Relaxed structures from a DFT study of one V atom on free-standing monolayer 1H-MoTe2 with one Te vacancy in the upper face

They can include metastable forms and reference structures, such as a clean host or a free molecule. Learned potentials proposed many of the starting structures, and made any amorphous part.

A slab (Mo21Te41V, net moment 3 μB), relaxed in r2SCAN+rVV10:
63
Lattice="15.928 3.0653 0 -10.6187 12.2614 0 0 0 18" pbc="T T F"
Te 15.924 3.066 7.068
Te -1.754 3.109 7.24
Te 12.355 3.05 7.235
Te 7.116 12.25 7.241
Te 3.505 12.251 7.237
Te 1.775 3.062 7.277
Te 5.31 3.07 7.331
Te 8.844 3.076 7.339
Te -3.532 6.13 7.319
Te 3.545 6.127 7.341
Te 7.079 6.134 7.344
Te 10.622 6.131 7.324
Te 0.015 6.159 7.305
Te -5.288 9.187 7.304
Te -1.77 9.199 7.32
Te 1.779 9.207 7.326
Te 5.309 9.2 7.325
Te 8.852 9.192 7.331
Te -7.088 12.266 7.278
Te -3.562 12.268 7.328
Te -0.039 12.251 7.298
Mo 14.233 4.032 8.94
Mo 5.297 13.382 8.943
Mo 1.64 0.952 9.015
Mo 5.271 1.028 9.114
Mo -3.515 4.066 9.095
Mo 0.016 4.093 9.068
Mo 3.528 4.059 9.117
Mo 7.075 4.09 9.138
Mo 10.66 4.084 9.105
Mo -5.3 7.153 9.115
Mo -1.761 7.152 9.112
Mo 1.774 7.166 9.122
Mo 5.31 7.162 9.135
Mo 8.857 7.153 9.132
Mo -7.077 10.224 9.067
Mo -3.543 10.219 9.116
Mo 0 10.226 9.113
Mo 7.069 10.249 9.098
Mo 3.554 10.263 9.102
Mo -1.781 13.283 9.118
Mo 1.754 13.283 9.058
V 5.114 15.222 10.726
Te -1.694 2.964 10.828
Te 12.519 3.049 10.849
Te 3.584 12.392 10.848
Te 7.023 12.377 10.83
Te 1.706 2.966 10.866
Te 5.292 3.056 10.925
Te 8.88 3.069 10.91
Te -3.524 6.108 10.901
Te 0.008 6.116 10.897
Te 3.529 6.113 10.916
Te 7.083 6.138 10.932
Te 10.65 6.124 10.908
Te -5.326 9.206 10.896
Te -1.768 9.197 10.91
Te 1.789 9.228 10.906
Te 5.31 9.231 10.909
Te 8.839 9.225 10.906
Te -7.204 12.255 10.863
Te -3.571 12.265 10.909
Te 0.007 12.274 10.895

A slab (Mo21Te41V, net moment 3 μB), relaxed in r2SCAN+rVV10:
63
Lattice="15.928 3.0653 0 -10.6187 12.2614 0 0 0 18" pbc="T T F"
Te -0.001 0.032 7.069
Te 1.759 3.14 7.241
Te -7.056 12.272 7.237
Te 3.492 12.289 7.241
Te 7.106 12.277 7.236
Te -1.771 3.091 7.279
Te 5.304 3.099 7.324
Te 8.848 3.108 7.341
Te 12.387 3.107 7.278
Te -3.537 6.144 7.328
Te -0.006 6.19 7.303
Te 3.54 6.171 7.33
Te 7.074 6.165 7.343
Te 10.613 6.165 7.331
Te -5.284 9.203 7.298
Te -1.775 9.23 7.319
Te 1.764 9.239 7.318
Te 5.306 9.234 7.323
Te 8.839 9.224 7.339
Te -3.557 12.3 7.326
Te -0.035 12.295 7.304
Mo 1.688 0.998 8.943
Mo 5.317 13.413 8.941
Mo 14.283 4.045 9.017
Mo 5.26 1.049 9.102
Mo -3.529 4.086 9.114
Mo -0.009 4.124 9.067
Mo 3.516 4.099 9.097
Mo 7.069 4.119 9.135
Mo 10.646 4.128 9.117
Mo -5.305 7.179 9.119
Mo -1.771 7.185 9.116
Mo 1.762 7.196 9.114
Mo 5.303 7.195 9.132
Mo 8.846 7.184 9.138
Mo -7.073 10.24 9.057
Mo -3.55 10.249 9.113
Mo -0.007 10.261 9.112
Mo 3.544 10.284 9.094
Mo 7.058 10.291 9.105
Mo -1.785 13.316 9.122
Mo 1.754 13.33 9.068
V -10.429 12.182 10.728
Te 1.696 2.997 10.829
Te -7.217 12.271 10.848
Te 3.586 12.413 10.827
Te 7.025 12.42 10.849
Te -1.703 2.997 10.864
Te 5.277 3.086 10.909
Te 8.868 3.101 10.915
Te 12.504 3.096 10.866
Te -3.53 6.138 10.909
Te -0.003 6.148 10.896
Te 3.518 6.144 10.906
Te 7.069 6.166 10.931
Te 10.633 6.156 10.925
Te -5.326 9.231 10.896
Te -1.774 9.233 10.91
Te 1.78 9.257 10.9
Te 5.297 9.262 10.908
Te 8.827 9.257 10.91
Te -3.58 12.298 10.905
Te 0.006 12.311 10.897

A slab (Mo21Te41V, net moment 1 μB), relaxed in r2SCAN+rVV10:
63
Lattice="15.928 3.0653 0 -10.6187 12.2614 0 0 0 18" pbc="T T F"
V -8.661 11.353 6.235
Te 5.288 15.288 7.939
Te 7.094 12.214 8.034
Te 1.776 3.047 8.105
Te -1.784 3.106 8.058
Te 12.405 3.102 8.116
Te -3.538 6.14 8.141
Te 0.006 6.151 8.13
Te -5.297 9.2 8.129
Te -1.765 9.211 8.149
Te 1.775 9.193 8.143
Te 3.532 12.233 8.073
Te -3.519 12.277 8.14
Te 0.006 12.271 8.131
Te 5.333 3.095 8.157
Te 8.861 3.078 8.163
Te 3.545 6.113 8.17
Te 7.094 6.132 8.175
Te 10.623 6.139 8.151
Te 5.312 9.167 8.152
Te 8.859 9.18 8.157
Te -7.104 12.318 8.199
Mo 1.569 0.996 9.849
Mo 14.315 4.14 9.786
Mo 5.349 13.318 9.77
Mo 5.335 1.051 9.932
Mo 3.526 4.044 9.945
Mo -3.512 4.082 9.924
Mo -0.002 4.069 9.884
Mo 10.647 4.104 9.937
Mo -5.305 7.162 9.938
Mo -1.768 7.156 9.934
Mo 1.769 7.154 9.945
Mo -7.103 10.207 9.895
Mo -3.548 10.237 9.936
Mo 0.014 10.233 9.937
Mo 3.554 10.225 9.922
Mo 7.079 10.222 9.936
Mo -1.757 13.285 9.945
Mo 1.804 13.295 9.891
Mo 7.091 4.091 9.969
Mo 5.316 7.14 9.964
Mo 8.868 7.157 9.964
Te 12.565 3.105 11.634
Te -7.209 12.281 11.649
Te -1.698 2.99 11.694
Te 1.683 2.966 11.708
Te 8.895 3.067 11.747
Te -3.528 6.123 11.728
Te -0.002 6.102 11.714
Te 3.523 6.1 11.741
Te 10.66 6.131 11.744
Te -5.337 9.221 11.717
Te -1.767 9.209 11.725
Te 1.787 9.215 11.732
Te 5.311 9.21 11.738
Te 8.848 9.222 11.743
Te -3.543 12.272 11.742
Te 0.049 12.29 11.719
Te 7.023 12.344 11.681
Te 3.626 12.354 11.656
Te 5.305 3.057 11.755
Te 7.094 6.135 11.766

A slab (Mo21Te41V, net moment 1 μB), relaxed in r2SCAN+rVV10:
63
Lattice="15.928 3.0653 0 -10.6187 12.2614 0 0 0 18" pbc="T T F"
V 0.186 2.09 6.236
Te -1.806 3.105 8.033
Te 5.261 15.311 7.978
Te 12.357 3.071 8.09
Te -0.003 6.144 8.142
Te -5.306 9.194 8.144
Te 3.547 12.242 8.108
Te 7.101 12.218 8.067
Te -7.102 12.27 8.113
Te -0.013 12.258 8.144
Te 1.787 3.018 8.201
Te 5.332 3.062 8.163
Te 8.845 3.066 8.162
Te -3.554 6.145 8.156
Te 3.548 6.138 8.156
Te 7.079 6.124 8.181
Te 10.6 6.141 8.162
Te -1.778 9.205 8.154
Te 1.765 9.193 8.155
Te 5.311 9.185 8.159
Te 8.846 9.187 8.16
Te -3.558 12.269 8.168
Mo 14.204 4.121 9.785
Mo 5.398 13.348 9.787
Mo 1.647 0.876 9.862
Mo -3.536 4.086 9.943
Mo -0.035 4.069 9.904
Mo 3.561 4.085 9.94
Mo 10.627 4.091 9.937
Mo 1.77 7.143 9.949
Mo -1.776 7.156 9.944
Mo -7.113 10.229 9.899
Mo -0.004 10.219 9.947
Mo 3.546 10.222 9.932
Mo 7.077 10.24 9.936
Mo 1.784 13.296 9.9
Mo 5.261 1.022 9.95
Mo 7.084 4.074 9.972
Mo 5.302 7.148 9.965
Mo -5.322 7.156 9.953
Mo 8.843 7.16 9.969
Mo -3.552 10.22 9.951
Mo -1.774 13.287 9.955
Te 3.634 12.367 11.646
Te 1.707 2.946 11.663
Te -1.733 2.985 11.701
Te 12.511 3.088 11.662
Te -3.542 6.124 11.741
Te -0.008 6.098 11.723
Te 10.635 6.128 11.746
Te -5.35 9.216 11.726
Te -1.776 9.2 11.745
Te 1.778 9.209 11.738
Te 5.307 9.217 11.742
Te -7.211 12.238 11.721
Te -3.568 12.267 11.742
Te 0.032 12.279 11.726
Te 7.028 12.353 11.702
Te 5.292 3.051 11.759
Te 8.879 3.062 11.757
Te 3.524 6.11 11.755
Te 7.076 6.128 11.764
Te 8.833 9.221 11.754

A slab (Mo21Te41V, net moment 3 μB), relaxed in r2SCAN+rVV10:
63
Lattice="15.928 3.0653 0 -10.6187 12.2614 0 0 0 18" pbc="T T F"
Te -1.77 3.283 7.018
Te 7.261 12.144 7.019
Te 15.923 3.065 7.218
Te -3.545 6.186 7.229
Te 8.885 9.143 7.237
Te -0.121 12.208 7.187
Te 1.763 3.04 7.262
Te 5.283 3.058 7.306
Te 8.834 3.055 7.299
Te 12.361 3.059 7.27
Te 3.537 6.123 7.288
Te 7.077 6.098 7.285
Te 10.634 6.126 7.255
Te 0.026 6.18 7.263
Te -5.27 9.212 7.256
Te -1.765 9.206 7.269
Te 1.771 9.218 7.278
Te 5.323 9.176 7.273
Te 3.526 12.242 7.27
Te -7.121 12.275 7.251
Te -3.58 12.282 7.293
Mo 14.109 4.51 8.89
Mo 5.652 13.032 8.893
Mo 1.682 0.969 9.015
Mo -3.507 4.136 9.01
Mo -0.035 4.094 9.011
Mo -5.312 7.154 9.039
Mo -7.105 10.198 9.008
Mo 7.141 10.214 9.015
V 3.623 14.351 9.028
Mo 3.498 4.078 9.083
Mo 7.068 4.065 9.094
Mo 10.619 4.104 9.064
Mo 5.32 7.137 9.074
Mo 8.871 7.131 9.057
Mo -1.779 7.162 9.051
Mo 1.782 7.187 9.076
Mo -3.524 10.232 9.071
Mo -0.01 10.235 9.081
Mo 3.555 10.209 9.062
Mo 1.502 13.132 9.071
Mo -5.373 13.264 9.087
Mo -1.786 13.264 9.092
Te 1.676 2.99 10.828
Te 12.512 3.11 10.799
Te -3.55 6.148 10.839
Te 0.005 6.131 10.831
Te 10.668 6.15 10.838
Te -5.32 9.208 10.826
Te 5.352 9.207 10.834
Te 8.866 9.18 10.84
Te -7.214 12.219 10.841
Te 3.64 12.343 10.8
Te 5.268 3.052 10.88
Te 8.869 3.066 10.875
Te -1.752 3.157 10.894
Te 3.532 6.128 10.874
Te 7.093 6.123 10.87
Te -1.775 9.183 10.867
Te 1.79 9.228 10.873
Te 7.163 12.226 10.897
Te -3.591 12.263 10.878
Te -0.097 12.214 10.982

A slab (Mo21Te41V, net moment 3 μB), relaxed in r2SCAN+rVV10:
63
Lattice="15.928 3.0653 0 -10.6187 12.2614 0 0 0 18" pbc="T T F"
Te -1.838 3.239 7.042
Te 7.206 12.096 7.041
Te 3.486 6.261 7.116
Te -3.496 12.181 7.113
Te -0.112 12.218 7.091
Te 8.77 3.03 7.22
Te 12.421 3.073 7.226
Te 1.59 3.216 7.198
Te 6.999 6.04 7.213
Te -3.556 6.134 7.189
Te 10.586 6.092 7.214
Te -0.017 6.238 7.193
Te -5.242 9.121 7.202
Te 8.858 9.1 7.212
Te -1.76 9.184 7.189
Te 5.311 9.183 7.223
Te 1.764 9.278 7.199
Te -7.057 12.042 7.208
Te 3.584 12.325 7.214
Te 5.056 2.942 7.309
Te 0.508 0.297 8.996
Mo 2.985 1.742 9
Mo 6.958 3.996 9
Mo 10.565 4.057 8.999
Mo -0.222 4.234 8.999
Mo 3.325 4.388 9
Mo 14.008 4.557 8.997
Mo -5.292 7.096 9
Mo 5.254 7.125 9.001
Mo 8.797 7.064 9
Mo -1.791 7.179 9
Mo 1.772 7.249 9.001
Mo 12.358 7.172 8.999
Mo -7.077 9.953 9
Mo -3.485 10.214 9
Mo 3.542 10.237 9
Mo 7.114 10.165 9
Mo -0.028 10.254 9
Mo 5.657 12.921 9
Mo -5.178 12.986 9
Mo 1.478 13.126 8.999
Mo -1.813 13.225 9
V 3.571 14.326 8.999
Te 5.056 2.942 10.691
Te 8.771 3.03 10.779
Te 12.422 3.074 10.771
Te 1.589 3.216 10.801
Te 6.999 6.04 10.787
Te -3.556 6.133 10.811
Te 10.587 6.092 10.784
Te -0.017 6.237 10.808
Te -5.242 9.121 10.799
Te 8.858 9.1 10.789
Te -1.76 9.184 10.812
Te 5.311 9.183 10.777
Te 1.764 9.278 10.802
Te -7.057 12.042 10.792
Te 3.584 12.327 10.785
Te 3.486 6.261 10.884
Te -3.495 12.181 10.888
Te -0.111 12.22 10.909
Te -1.838 3.236 10.955
Te 7.205 12.096 10.959

A slab (Mo21Te41V, net moment 3 μB), relaxed in r2SCAN+rVV10:
63
Lattice="15.928 3.0653 0 -10.6187 12.2614 0 0 0 18" pbc="T T F"
Te -0.097 12.214 7.017
Te 5.267 3.051 7.12
Te 8.869 3.066 7.124
Te -1.752 3.157 7.106
Te 3.531 6.128 7.125
Te 7.092 6.123 7.129
Te -1.775 9.183 7.132
Te 1.79 9.228 7.126
Te 7.163 12.226 7.103
Te -3.591 12.263 7.12
Te 1.676 2.99 7.172
Te 12.512 3.11 7.2
Te -3.55 6.148 7.16
Te 0.005 6.131 7.168
Te 10.667 6.15 7.162
Te -5.321 9.207 7.174
Te 5.353 9.208 7.165
Te 8.866 9.18 7.159
Te -7.215 12.218 7.158
Te 3.641 12.343 7.2
Mo 3.497 4.079 8.916
Mo 7.069 4.065 8.905
Mo 10.619 4.103 8.935
Mo 5.319 7.137 8.925
Mo 8.87 7.131 8.942
Mo -1.779 7.162 8.949
Mo 1.782 7.187 8.923
Mo -3.524 10.232 8.928
Mo -0.01 10.235 8.918
Mo 3.556 10.209 8.937
Mo 1.503 13.133 8.928
Mo -5.373 13.262 8.912
Mo -1.786 13.264 8.907
Mo 1.684 0.969 8.985
Mo -3.507 4.137 8.99
Mo -0.035 4.094 8.989
Mo -5.311 7.154 8.961
Mo -7.106 10.198 8.992
Mo 7.142 10.214 8.985
V 3.624 14.352 8.971
Mo 14.109 4.511 9.111
Mo 5.652 13.031 9.107
Te 1.763 3.041 10.738
Te 5.283 3.058 10.692
Te 8.834 3.055 10.7
Te 12.361 3.059 10.729
Te 3.537 6.123 10.712
Te 7.077 6.098 10.715
Te 10.634 6.126 10.744
Te 0.026 6.181 10.736
Te -5.27 9.212 10.743
Te -1.765 9.207 10.73
Te 1.771 9.218 10.721
Te 5.322 9.176 10.726
Te 3.526 12.243 10.729
Te -7.12 12.275 10.749
Te -3.58 12.282 10.706
Te 15.923 3.065 10.782
Te -3.544 6.186 10.771
Te 8.885 9.142 10.763
Te -0.121 12.209 10.811
Te -1.77 3.284 10.983
Te 7.261 12.144 10.981

A slab (Mo21Te41V, net moment 1 μB), relaxed in r2SCAN+rVV10:
63
Lattice="15.928 3.0653 0 -10.6187 12.2614 0 0 0 18" pbc="T T F"
Te 12.374 3.451 6.73
Te -1.726 3.367 7.087
Te 8.857 3.008 7.245
Te 3.507 12.11 7.157
Te 1.763 3.095 7.26
Te 3.549 6.145 7.301
Te 7.093 6.102 7.293
Te -3.582 6.279 7.272
Te -1.793 9.204 7.329
Te 8.829 9.222 7.317
Te -3.517 12.234 7.325
Te -7.105 12.251 7.265
Te 5.273 3.032 7.447
Te 10.654 6.249 7.37
Te 1.739 9.159 7.395
Te 0.021 12.154 7.432
Te 7 12.266 7.356
Te -0.002 6.179 7.46
Te 5.323 9.164 7.467
Te -5.383 9.254 7.484
V 3.207 14.461 8.376
Mo 13.785 4.624 8.932
Mo 10.676 4.006 8.957
Mo -0.007 3.99 9.118
Mo 7.182 4.086 9.099
Mo 3.419 4.183 9.146
Mo -3.413 4.299 9.082
Mo 5.33 7.02 9.147
Mo 8.787 7.196 9.117
Mo -5.305 13.123 9.146
Mo -1.772 13.282 9.133
Mo 2.215 1.301 9.207
Mo -5.342 7.096 9.16
Mo -1.894 7.231 9.162
Mo 1.865 7.164 9.181
Mo -0.069 10.087 9.221
Mo 3.471 10.201 9.212
Mo 7.167 10.243 9.191
Mo -7.259 10.335 9.193
Mo -3.469 10.258 9.176
Mo 5.133 12.785 9.23
Mo 1.879 12.754 9.318
Te -0.007 0.073 9.655
Te 12.48 2.919 10.65
Te 10.696 6.105 10.737
Te 5.317 3.053 10.815
Te 8.97 3.08 10.878
Te -0.03 6.117 10.854
Te 7.128 6.069 10.948
Te 5.347 9.111 10.895
Te -5.367 9.23 10.871
Te -1.79 3.17 11.015
Te 3.578 6.127 11.012
Te -3.579 6.18 11.003
Te 1.74 9.124 11.02
Te -1.833 9.162 11.047
Te 8.862 9.152 10.995
Te -0.114 12.149 11.05
Te -3.507 12.278 10.977
Te 1.76 3.171 11.056
Te 7.063 12.238 11.068
Te -7.021 12.264 11.096
Te 3.561 12.004 11.27

A slab (Mo21Te41V, net moment 3 μB), relaxed in r2SCAN+rVV10:
63
Lattice="15.928 3.0653 0 -10.6187 12.2614 0 0 0 18" pbc="T T F"
Te 3.533 6.12 7.15
Te 7.077 6.13 7.142
Te -1.771 9.197 7.148
Te -1.731 3.007 7.174
Te 1.729 3.007 7.176
Te 5.287 3.052 7.199
Te 8.859 3.067 7.151
Te 12.457 3.062 7.177
Te -3.536 6.119 7.153
Te -0.001 6.104 7.21
Te 10.639 6.12 7.2
Te -5.336 9.209 7.209
Te 1.776 9.208 7.153
Te 5.306 9.22 7.2
Te 8.841 9.206 7.151
Te -7.152 12.256 7.174
Te -3.555 12.263 7.153
Te 0.022 12.278 7.211
Te 3.569 12.327 7.174
Te 7.046 12.325 7.176
V -0.002 0.004 7.7
Mo -0.002 4.025 8.999
Mo 10.633 4.04 8.972
Mo -3.488 4.097 8.973
Mo 3.488 4.098 8.971
Mo 7.095 4.099 8.951
Mo -5.312 7.12 8.958
Mo 5.309 7.13 8.951
Mo -1.799 7.168 8.959
Mo 1.797 7.169 8.958
Mo 8.827 7.162 8.951
Mo -7.135 10.249 8.999
Mo -3.516 10.235 8.958
Mo -0.001 10.188 8.959
Mo 3.504 10.26 8.973
Mo 7.111 10.256 8.971
Mo -5.33 13.233 8.973
Mo -1.8 13.301 8.958
Mo 1.824 13.315 9
Mo 1.857 1.071 9.074
Mo 14.071 4.14 9.075
Mo 5.306 13.185 9.074
Te 5.3 3.061 10.724
Te -0.002 6.14 10.729
Te 10.624 6.128 10.724
Te -5.304 9.192 10.73
Te 5.308 9.204 10.723
Te -0.009 12.259 10.73
Te -0.001 0.001 10.755
Te 8.835 3.068 10.763
Te -3.542 6.137 10.767
Te 3.545 6.14 10.764
Te 7.077 6.13 10.756
Te -1.772 9.197 10.768
Te 1.764 9.194 10.767
Te 8.851 9.185 10.763
Te -3.537 12.26 10.768
Te -1.776 3.11 10.858
Te 1.775 3.11 10.855
Te 12.345 3.05 10.855
Te -7.041 12.243 10.857
Te 3.503 12.237 10.858
Te 7.112 12.233 10.854

A slab (Mo21Te41V, net moment 3 μB), relaxed in r2SCAN+rVV10:
63
Lattice="15.928 3.0653 0 -10.6187 12.2614 0 0 0 18" pbc="T T F"
Te -1.776 3.11 7.142
Te 1.776 3.111 7.145
Te 12.344 3.05 7.144
Te -7.041 12.244 7.142
Te 3.502 12.237 7.143
Te 7.113 12.234 7.145
Te -0.002 0.002 7.245
Te 8.835 3.068 7.236
Te -3.542 6.136 7.231
Te 3.546 6.141 7.236
Te 7.077 6.131 7.243
Te -1.771 9.196 7.231
Te 1.764 9.194 7.232
Te 8.851 9.185 7.236
Te -3.537 12.26 7.232
Te 5.301 3.062 7.277
Te -0.001 6.14 7.27
Te 10.624 6.127 7.276
Te -5.303 9.192 7.27
Te 5.308 9.206 7.277
Te -0.01 12.258 7.27
Mo 1.857 1.072 8.926
Mo 14.069 4.14 8.925
Mo 5.307 13.184 8.926
Mo -0.001 4.025 9
Mo 10.632 4.038 9.028
Mo -3.489 4.097 9.026
Mo 3.488 4.099 9.027
Mo 7.097 4.1 9.049
Mo -5.311 7.119 9.042
Mo 5.309 7.131 9.049
Mo -1.799 7.168 9.041
Mo 1.798 7.17 9.042
Mo 8.827 7.163 9.049
Mo -7.134 10.25 9
Mo -3.515 10.235 9.041
Mo 0 10.187 9.041
Mo 3.503 10.261 9.027
Mo 7.112 10.257 9.028
Mo -5.329 13.233 9.027
Mo -1.801 13.301 9.041
Mo 1.822 13.316 9
V -0.003 0.001 10.295
Te -1.731 3.007 10.825
Te 1.729 3.008 10.823
Te 5.287 3.053 10.799
Te 8.858 3.067 10.85
Te 12.457 3.061 10.824
Te -3.536 6.118 10.847
Te 0 6.104 10.789
Te 3.533 6.122 10.85
Te 10.639 6.119 10.799
Te -5.335 9.209 10.79
Te 1.776 9.208 10.847
Te 5.307 9.222 10.8
Te 8.841 9.206 10.85
Te -7.153 12.256 10.826
Te -3.555 12.263 10.847
Te 0.021 12.277 10.79
Te 3.569 12.328 10.825
Te 7.047 12.326 10.823
Te 7.077 6.131 10.858
Te -1.771 9.196 10.852

A slab (Mo21Te41V, net moment 3 μB), relaxed in r2SCAN+rVV10:
63
Lattice="15.928 3.0653 0 -10.6187 12.2614 0 0 0 18" pbc="T T F"
V 14.147 4.085 6.381
Te 1.827 3.04 7.941
Te 12.309 3 7.925
Te -1.753 3.19 7.878
Te -10.52 12.189 7.859
Te 3.576 12.215 7.935
Te 7.128 12.2 7.929
Te 5.339 3.049 8.024
Te 8.84 3.048 8.009
Te -3.533 6.15 7.994
Te 3.575 6.113 8.018
Te 7.101 6.109 8.029
Te 10.624 6.128 7.99
Te 0.048 6.152 7.994
Te -5.283 9.189 8.008
Te -1.749 9.179 8.005
Te 1.798 9.18 8.001
Te 5.34 9.166 8.022
Te 8.872 9.177 8.013
Te -3.515 12.248 8.014
Te 0.001 12.211 7.992
Te -7.032 12.264 7.953
Mo 14.219 4.111 9.564
Mo 1.739 0.968 9.679
Mo 0.058 4.05 9.733
Mo 1.818 13.24 9.738
Mo 5.384 13.283 9.654
Mo -3.514 4.076 9.763
Mo 3.547 4.052 9.796
Mo 7.104 4.066 9.825
Mo 10.636 4.086 9.774
Mo -5.291 7.14 9.805
Mo -1.749 7.132 9.793
Mo 1.808 7.148 9.805
Mo 5.337 7.127 9.822
Mo 8.878 7.141 9.811
Mo -7.094 10.228 9.759
Mo -3.512 10.206 9.807
Mo 0.026 10.189 9.802
Mo 3.566 10.215 9.785
Mo 7.11 10.225 9.798
Mo -5.301 13.259 9.803
Mo -1.74 13.269 9.804
Te 1.736 2.947 11.544
Te -1.686 2.959 11.489
Te 12.55 3.069 11.462
Te 3.638 12.33 11.524
Te 5.314 3.036 11.606
Te 8.906 3.05 11.603
Te -3.511 6.097 11.587
Te 0.033 6.078 11.564
Te 3.553 6.092 11.607
Te 7.112 6.115 11.619
Te 10.674 6.111 11.582
Te -5.321 9.206 11.575
Te -1.745 9.17 11.6
Te 1.81 9.196 11.601
Te 5.332 9.201 11.593
Te 8.866 9.198 11.605
Te -7.17 12.248 11.556
Te -3.523 12.248 11.601
Te 0.061 12.255 11.575
Te 7.057 12.335 11.563
